{"formula": "beta-Zn2V2O7", "case": "+3.6% shear, axes [010] and [100]", "xc": "DFT-PBEsol", "remark": "doubtful: it relaxed to a cell whose proportions differ from the given one's by over 8%", "mean electron mass [electron masses]": 1.35}
{"formula": "perovskite RbCaH3", "case": "under biaxial strain of +1.6% in the (001) plane", "xc": "DFT-HSE06", "remark": "doubtful", "mean electron mass [electron masses]": 0.49}
{"formula": "ordered Al0.5Ga0.5S", "sg": "Cm", "case": "fixed AlGaSe2 cell", "xc": "HSE06+D3", "mean electron mass [electron masses]": 0.26}
{"formula": "Gd2S3-type Y2O3", "sg": "Pnma", "xc": "DFT-r2SCAN", "mean electron mass [electron masses]": 0.68}
{"formula": "tetragonal pentaerythritol (C5H12O4)", "xc": "rVV10", "mean electron mass [electron masses]": 0.84}
{"formula": "C18H12N4", "sg": "P-1", "case": "P = 1.5 GPa", "xc": "rVV10", "mean electron mass [electron masses]": 0.86}
{"formula": "Sn6H14O5", "sg": "C2", "case": "P = 3 GPa", "xc": "rVV10", "mean electron mass [electron masses]": 0.51}
{"formula": "t-ZrO2", "case": "+2.25% shear, axes [001] and [110]", "xc": "DFT-r2SCAN", "mean electron mass [electron masses]": 0.83}
{"formula": "BaPbHgO2Cl2", "sg": "Cm", "xc": "DFT-r2SCAN", "mean electron mass [electron masses]": 0.88}
{"formula": "Sr3HfSnO7", "sg": "I4mm", "xc": "revTPSS", "mean electron mass [electron masses]": 0.41}
{"formula": "C14H16N2S6", "sg": "P-1", "case": "P = 4 GPa", "xc": "rVV10", "remark": "doubtful: the cell isn't fully relaxed", "mean electron mass [electron masses]": 1.40}
{"formula": "In2ScN3", "sg": "P3m1", "xc": "DFT (LDA)", "mean electron mass [electron masses]": 0.14}